triclinic Cd<sub>2</sub>Zn<sub>4</sub>SeS<sub>5</sub> [P1] was studied in PBEsol, where its static k value equals 9.6.
Within PBEsol, trigonal Li<sub>3</sub>F<sub>2</sub>Cl [P-3m1] (remark: doubtful) is found to have a directionally averaged hole effective mass (harmonic mean) of 0.803 mₑ.
Within revTPSS, tetragonal HfPdNi<sub>2</sub>Ge<sub>2</sub> [P4mm] (ε<sub>biax</sub> = +3% in the (001) plane, all other strains zero) is found to have a calculated electronic band gap of 0.00 eV.
Within HSE06, tetragonal GaGe [P4/nmm] (in the unit cell of SnGe) (remark: doubtful) is found to have an electronic density of states near the Fermi level (within about 0.2 eV) of 0.422 states/eV per atom and a ⟨v<sub>F</sub>⟩ of 10.81 10⁵ m/s.